HF-mediated Ge–Si bond scission in the SiGe model cluster GeH₂(SiH₃)-SiH₃ in water, extra explicit H2O: 4, etchant: 1 mol/L, pathway: direct, no adduct / r²SCAN-D4/SMD//B3LYP-D4 (remark: this method missed its lab check; ωB97M-V's barriers for Ge and SiGe are far above those from measured etch rates) / Gibbs energy barrier at 25 °C (largest rise from the reactants or any minimum reached first): 164.9 kJ/mol / log10 of the Eyring rate per bond in s⁻¹ (25 °C, 1 mol/L of etchant): -16.1
monoclinic HfO2 [P21/c], Nb on Hf's site next to S on O's site, charge -1, spin 1, on the O site with 3 Hf at a mean 2.08 Å, about C1 symmetry, nucleus: Nb with 6 O at 2.16 to 2.25 Å and 1 S at 2.34 Å, part of the defect and with the most spin / r²SCAN on HSE06 geometries (remark: transition-metal guests' couplings missed their lab check; the orbital term is left out, and may be large; in a test radical the isotropic part was over 25% off the all-electron value) / axial ⁹³Nb hyperfine coupling b (A∥ = a + 2b): 22.2 MHz
amorphous InGaZnO4 (cooled at 3 K/ps), Ga atom (with a share of the trapped electrons; neighbours O at 1.86, 1.87 and 1.91 Å; nearest metal In at 2.64 Å; 2.58 Å from the defect) at an O vacancy holding one H (charge -1; as H on metal; the missing O was bonded to 1 In, 1 Ga and 1 Zn; nearest metals Zn at 1.7 Å, In at 2.0 Å, Ga at 2.6 Å, Ga at 3.4 Å and Ga at 3.6 Å) / DFT (r2SCAN) (remark: a learned potential made the glass; metals trap two of the electrons, and in HSE06 such forms are almost never as stable as charge +1) / gain of s electrons in the atom's sphere (relative to the same atom without the defect): 0.09
amorphous In-Ga-Zn-O (In:Ga:Zn = 1:4:1), O atom (bonded to 2 In and 2 Ga; 3.48 Å from the defect) at interstitial H (charge -1; as a hydroxyl; nearest metals Ga at 2.3 Å, Ga at 2.5 Å, Ga at 2.5 Å, Ga at 2.9 Å and In at 3.3 Å) / LAK on r²SCAN geometries (remark: such values missed their lab check; a learned potential made the glass; metals trap two of the electrons, and in HSE06 such forms are almost never as stable as charge +1; includes a lasting rearrangement of the glass) / quadrupole coupling C_Q of ¹⁷O: 4.20 MHz
hydroxylated anatase TiO2(001), with 4.7 terminal OH per nm², reaction O-H* + TiF4 → O-TiF3* + HF (first ligand exchange), 1.28 nm² cell / rev-vdW-DF2//r²SCAN+rVV10 (remark: r2SCAN+rVV10 missed its lab check on barriers; the saddle covers only part of the step) / activation barrier (from the adsorbed state): 0.37 eV / transition-state energy (relative to the separated reactants): -0.38 eV / reverse barrier (from the adsorbed products): 0.09 eV / overall barrier (largest rise from any state to a later one, desorption included): 0.67 eV
4H-SiC [P63mc], B on Si's site next to Mg on Si's site, 4H polytype, charge +1, spin 1, on the quasi-cubic site of Si and the quasi-cubic site of Si, about C1 symmetry, nucleus: B with 4 C at 1.62 to 1.82 Å, part of the defect, 3.62 Å from the atom with the most spin / hybrid DFT (HSE06) / quadrupole coupling eQVzz/h of ¹¹B: 2.09 MHz / field-gradient asymmetry η: 0.29 / net spin on the atom (in its Voronoi cell): 0.000 electrons
HfSiO₄ [I4₁/amd, no. 141], substitutional Sn on the Hf site (SnHf), charge +1, spin 1/2, about C1 symmetry, nucleus: O with 1 Si at 1.66 Å and 2 Hf at 2.20 to 2.27 Å, 2.35 Å from the atom with the most spin / r²SCAN on HSE06 geometries / quadrupole coupling eQVzz/h of ¹⁷O: 3.77 MHz / net spin on the atom (in its Voronoi cell): 0.309 electrons
Al [Fm-3m, no. 225], I interstitial migration, in its equilibrium configuration I kicks out a host Al atom and occupies its site / r²SCAN+rVV10 + harmonic transition-state theory on rescaled r²SCAN geometries and vibrations (remark: not checked against measurements; the small cell strains the interstitial, raising its energy; the small cell strains the saddle, raising its energy; one saddle of the network is mostly a move of host atoms, with an assumed prefactor; a lower path may have been missed; most of the impurity would be trapped at vacancies, so a measured diffusivity would be lower; reaching this path from the most stable site may cost more) / log10 of the diffusivity in m²/s (100 °C): -20.8 / log10 of the diffusivity in m²/s (400 °C): -15.1 / log10 of the diffusivity in m²/s (800 °C): -12.5 / activation energy of diffusion (Arrhenius slope at 400 °C): 0.93 eV / log10 of the diffusion prefactor D0 in m²/s (400 °C): -8.1
amorphous In2O3, In atom (with a share of the trapped electrons; neighbours O at 2.13, 2.13, 2.21 and 2.27 Å; nearest metal In at 2.92 Å; 5.44 Å from the defect) at interstitial H (charge -1; as a hydroxyl; nearest metals In at 2.6 Å, In at 2.7 Å, In at 2.7 Å, In at 2.7 Å and In at 2.9 Å) / LAK ΔSCF on r²SCAN geometries (remark: not checked against measurements; a learned potential made the glass; it may ionize in a larger cell; metals trap two of the electrons, and in HSE06 such forms are almost never as stable as charge +1; without the cell's charged background, about 0.2 eV higher per unit of positive charge) / core-level In 3d binding-energy shift (relative to its element's mean in the defect-free film): -0.62 eV
the transition state of the gas-phase abstraction Sn(CH3)4 + Cl → Sn(CH2)(CH3)3 + HCl, doublet path / ωB97X-D3(BJ) / C-H distance (breaking bond): 1.40 Å / C-H Mayer bond order (breaking bond): 0.41 / Cl-H distance (forming bond): 1.47 Å / Cl-H Mayer bond order (forming bond): 0.61
reaction CHC* → CH* + C* on Sc/Si-terminated ScSi(010) (axes c < a < b) / r²SCAN+rVV10//rev-vdW-DF2 (remark: the same calculation in rev-vdW-DF2 missed its lab check) / activation barrier from the adsorbed reactant: 1.74 eV
VN [P-6m2, no. 187], substitutional Ti on the vanadium site (Ti_V), rich limits from the elemental reference phases or the onset of spontaneous vacancy formation, neglecting secondary compound phases / PBEsol on r²SCAN geometries (remark: not checked against measurements) / solution energy (V-rich, Ti from bulk Ti): -0.21 eV / solution energy (N-rich, Ti from bulk Ti): -2.97 eV
La₂O₃(0001) (hexagonal, hydroxylated, 10.0 OH/nm²), Zr atom (in C7H11NZr; bonded to N and 5 C, and to 3 O of the surface) of the adsorbed product of the step O-H* + O-Zr(C5H5)(NMe2)2* → (O)2Zr(C5H5)(NMe2)* + HNMe2 (earlier: ZrCp(NMe2)3 binds at O-H and loses NMe2 as HNMe2), surface coverage 0.83 nm⁻² / r²SCAN on r²SCAN+rVV10 geometries (remark: one of several forms of this termination; the surface is metastable, as it has a lower form; the product may have lower forms; a little less sure, as it converged slowly) / Bader charge of Zr (with the core hole, counting its charge): 2.40 e / adsorbate's gain of Bader electrons with the core hole (which overstates the charge transfer): 0.55
the gas-phase silylation Ni(Me-amd)2 + SiH4 → Ni(Me-amd)(SiH3) + HMe-amd, HMe-amd: N,N'-dimethylacetamidine, Me-amd: N,N'-dimethylacetamidinate / r²SCAN-D4//ωB97X-D3(BJ) (remark: not checked against measurements) / reaction enthalpy at 298 K: 118.7 kJ/mol
gaseous SiCl3(OMe), name: trichloro(methoxy)silane / binary-encounter-Bethe (BEB) theory on G0W0 levels//ωB97X-D3(BJ) (remark: not checked against measurements) / total electron-impact ionization cross section at 100 eV: 16.3 Å² / total electron-impact ionization cross section at 200 eV: 12.9 Å² / total electron-impact ionization cross section at 500 eV: 7.47 Å² / total electron-impact ionization cross section at 1000 eV: 4.51 Å²
the reactant complex of the gas-phase ligand exchange Ru(Me-amd)2(CO)2 + AlCl3 → Ru(Me-amd)Cl(CO)2 + Al(Me-amd)Cl2, singlet; Me-amd: N,N'-dimethylacetamidinate / PBE0-D3(BJ)//ωB97X-D3(BJ) (remark: not checked against measurements) / enthalpy at 298 K relative to the separated reactants: -170.9 kJ/mol